First-principles data

With r²SCAN, we obtain for Mg3PtIn (Pmmn) a shear modulus of elasticity of 27.0 GPa, a modulus of elasticity in tension of 71.2 GPa, a Poisson's ratio of 0.32, a density of 6.23 g/cm³, a B of 64.6 GPa and a universal anisotropy index A^U of 0.66.
Calculations on Hf₂Pd (Fd3̄m, no. 227) with r²SCAN yield a density of states at the Fermi level of 1.04 per eV per atom.
Calculations on Sr₂FeSnO₆ (Fm3̄m, no. 225) with r2SCAN+U yield a density of states at the Fermi level of 0.15 per eV per atom.
Calculations on SrPdSi2 (Cmcm) with r²SCAN yield a bulk elastic modulus of 85 GPa.
With r²SCAN, we obtain for LiAmSe₂ (R3̄m, no. 166) a partial DOS of Am 6d states at E_F per eV and Am atom of 0.089, a partial DOS of Am 5f states at E_F per eV and Am atom of 1.76 and a partial DOS of Se 4p states at E_F per eV and Se atom of 0.34.
Calculations on VMo₂O₆ (P4₂/mnm, no. 136) with HSE yield a computed bandgap energy of 0.00 eV.
With r²SCAN, we obtain for MgRhP (P6̄2m, no. 189) a computed bandgap energy of 0.00 eV.
With r2SCAN shifted to the HSE06 gap, we obtain for Ga₇S₁₀ (R32, no. 155) an absorption threshold for vertical transitions at α = 1 μm⁻¹ of 3.51 eV, a computed optical absorption onset relative to E_g of 0.12 eV, an absorption threshold for vertical transitions at α = 10 μm⁻¹ of 4.25 eV, a direct-transition absorption coefficient α(589 nm) of 0.00 per μm and a photovoltaic efficiency limit of a 0.5 μm film from direct optical transitions of 1.2 %.
With r²SCAN, we obtain for Sc₃NiPt₂ (P4/mmm, no. 123) a 3d orbital population per Sc atom (occupied states) of 1.9, a barycentre of the filled part of the Sc 3d band referenced to the Fermi energy of -2.76 eV, a 3d orbital population per Ni atom (occupied states) of 8.9, a barycentre of the filled part of the Ni 3d band referenced to the Fermi energy of -2.04 eV, a 5d orbital population per Pt atom (occupied states) of 9.0 and a barycentre of the filled part of the Pt 5d band referenced to the Fermi energy of -3.88 eV.
With HSE, we obtain for rubidium peroxide (Rb₂O₂) (Cmce, no. 64) a computed smallest valence-to-conduction band separation at the same k-point of 3.65 eV and a computed fundamental gap including spin–orbit effects of 3.65 eV.
Calculations on Sc6AlSb2 (P-62m) with r²SCAN yield an interband contribution to ε_2 at 3 eV of 11 and an interband contribution to ε_2 at 5 eV of 7.3.
Calculations on CaRuF₆ (R3̄, no. 148) with r²SCAN yield an elastic tensor component C15 of -6.3 GPa.
Calculations on Sn(SCN)F (Pnma) with r2SCAN+rVV10 yield an energy offset between the first and second valence bands of 0.00 eV.
Calculations on Y2CuZn7 (P-4m2) with r²SCAN yield an electric field gradient V_zz at Y of 2.92 ×10²¹ V/m², an EFG asymmetry (Y) of 0.17, an electric field gradient V_zz at Cu of -1.20 ×10²¹ V/m², an EFG asymmetry (Cu) of 0.00, an absolute value of the nuclear quadrupole coupling constant of copper of 6.41 MHz and a highest NQR transition frequency for Cu of 3.20 MHz.
Calculations on Ti₃MnAl₃Ge₂ (P6̄2m, no. 189) with r²SCAN yield an electric field gradient V_zz at Ti of -2.60 ×10²¹ V/m², an EFG asymmetry (Ti) of 0.46, an absolute value of the nuclear quadrupole coupling constant of titanium of 15.5 MHz, a highest NQR transition frequency for Ti of 3.25 MHz, an electric field gradient V_zz at Mn of -0.70 ×10²¹ V/m² and an EFG asymmetry (Mn) of 0.00.
With HSE, we obtain for Fr₂KNiF₆ (I4/mmm, no. 139) a computed bandgap energy of 3.10 eV.
With r²SCAN, we obtain for MoCo₂Rh (Cmcm, no. 63) a shear modulus of elasticity of 120 GPa, a modulus of elasticity in tension of 309 GPa, a Poisson's ratio of 0.29, a density of 10.5 g/cm³, a B of 245 GPa and a universal anisotropy index A^U of 0.19.
With r²SCAN, we obtain for Zr₃Fe₇ZnAl (R3m, no. 160) a mean Bader charge on zirconium atoms of 1.31 e, a mean Bader charge on iron atoms of -0.56 e, a mean Bader charge on zinc atoms of -0.67 e and a mean Bader charge on aluminum atoms of 0.67 e.
Calculations on CsTl₂PuBr₆ (P2₁/c, no. 14) with r2SCAN+U yield an electric field gradient V_zz at Cs of -5.99 ×10²¹ V/m², an EFG asymmetry (Cs) of 0.43, an absolute value of the nuclear quadrupole coupling constant of cesium of 0.497 MHz, a highest NQR transition frequency for Cs of 0.104 MHz, an electric field gradient V_zz at Tl of 3.62 ×10²¹ V/m² and an EFG asymmetry (Tl) of 0.33.
With r²SCAN, we obtain for magnesium aluminate (MgAl₂O₄) (P3m1, no. 156) a 3p orbital population per Al atom (occupied states) of 0.7, a centroid of the occupied Al 3p PDOS (E_VBM = 0) of -3.68 eV, a 2p orbital population per O atom (occupied states) of 5.3 and a centroid of the occupied O 2p PDOS (E_VBM = 0) of -2.49 eV.
Calculations on potassium manganate (K₂MnO₄) (Pnma, no. 62) with HSE yield a computed bandgap energy of 1.83 eV.
With r²SCAN, we obtain for Ca2AlTaO6 (P21/c) an energy offset between the first and second valence bands of 0.00 eV.
Calculations on Mn₃NbO₈ (Cc, no. 9) with r2SCAN+U yield a net spin moment of 0.00 μB/atom.
With r2SCAN shifted to the HSE06 gap, we obtain for Ca₈P₅H (I4̄, no. 82) a long-wavelength refractive index of 2.68, an ε_∞ of 7.20, a real part of the complex refractive index at 589 nm of 3.09, an optical birefringence (λ → ∞) of 0.046, a Δn at 589 nm of 0.080 and an absorption threshold for vertical transitions at α = 1 μm⁻¹ of 2.46 eV.
Calculations on (H₃O)₂ZrF₆ (C2/c, no. 15) with r2SCAN+rVV10 yield an electron DOS effective mass of 29 mₑ, a N_C (300 K) of 3.9e+21 per cm³, an energy offset of the second conduction band from the first of 0.00 eV, a hole mass of 19 mₑ, a hole DOS effective mass of 25 mₑ and a VB effective density of states at 300 K of 3.2e+21 per cm³.
Calculations on C₅H₃CoN₈NaO₂ (C2/c, no. 15) with r2SCAN+rVV10 yield a c-axis electron effective mass of 13 mₑ.
Calculations on ordered Mg₁.₅Zn₀.₅Au (Cmmm, no. 65) with r²SCAN yield a density of states at the Fermi level with spin-orbit coupling of 0.27 per eV per atom.
Calculations on Cs₂NaSe₂ (C2/m, no. 12) with HSE yield a computed smallest valence-to-conduction band separation at the same k-point of 2.13 eV and a computed fundamental gap including spin–orbit effects of 2.08 eV.
Calculations on C₁₂H₃₂N₂O₉ (C2, no. 5) with r2SCAN+rVV10 yield a mean Bader atomic volume of carbon of 7.7 Å^3, a mean Bader atomic volume of hydrogen of 5.0 Å^3, a mean Bader atomic volume of oxygen of 15.9 Å^3 and a mean Bader atomic volume of nitrogen of 11.7 Å^3.
Calculations on Cs3Rb2CeF9 (P-3m1) with r²SCAN yield a 4f orbital population per Ce atom (occupied states) of 0.8, a centroid of the occupied Ce 4f PDOS (E_VBM = 0) of -2.38 eV, a 2p orbital population per F atom (occupied states) of 5.6 and a centroid of the occupied F 2p PDOS (E_VBM = 0) of -1.75 eV.
With r²SCAN, we obtain for TiV2Ni (P4mm) an absolute value of the nuclear quadrupole coupling constant of nickel of 8.25 MHz and a highest NQR transition frequency for Ni of 4.12 MHz.
Calculations on Zr₂Rh₅As (Pbam, no. 55) with r²SCAN yield a mean atomic volume of 15.3 Å3/atom.